We ran r²SCAN on Zn at the Σ5 (310)[001] symmetric tilt grain boundary in fcc Rh (substituting for Rh, 4.38 solute atoms per nm²) and found that its nearest-neighbour Zn–Rh spacing (minimum) is 2.41 Å, its Bader charge on the zinc solute is 0.45 e and its normal expansion relative to the clean grain boundary is -0.07 Å.